Simulation summary

formula & system & theory & Hf-Cl distance (breaking bond) [Å] & Hf-Cl Mayer bond order (breaking bond) & Ge-Cl distance (forming bond) [Å] & Ge-Cl Mayer bond order (forming bond) \\
\hline
transition state of the gas-phase abstraction reaction between HfCl₄ and GeH₃ to give HfCl₃ and GeH₃Cl & on the doublet potential energy surface & ωB97X-D3(BJ) & 2.71 & 0.34 & 2.21 & 0.83 \\